trigonal BaPb2Zr2TiO9 (P3m1, trigonal) was studied in hybrid DFT (HSE06), where its calculated bandgap energy equals 4.00 eV.
Within HSE06+D3(BJ)-ATM, ZnCdTi2O6 (R3) is found to have a calculated bandgap energy of 4.77 eV.
The (110) surface of zinc-blende SnC (F-43m) (7.2 Å film, hydrogen-capped) was studied in HSE06@PBE, where its calculated bandgap energy equals 2.92 eV.
Experiment gives CuGaSe2 (I-42d) a band gap of 1.64 eV (chalcopyrite, direct). Within hybrid DFT (HSE06), chalcopyrite CuGaSe2 (I-42d) is found to have a calculated bandgap energy of 1.45 eV.